First-principles data

Crystal  Case  Method  Remark  Harmonic wavenumber [cm-1]  Harmonic freq. (deuterated, H → D) [cm-1]
α-cristobalite SiO2(101) with 4.9 single silanols per nm²  band of the O-H stretch of weakly hydrogen-bonded OH bonded to Si (one mode per cell) at the reacting site after the step O-HfCl3* + N2H4 → O-HfCl2(NHNH2)* + HCl (earlier: HfCl4 binds at O-H and loses Cl as HCl), 1.6 nm² cell  r2SCAN+rVV10  such values missed their lab check in r2SCAN+rVV10; the product may have lower forms  3738  2723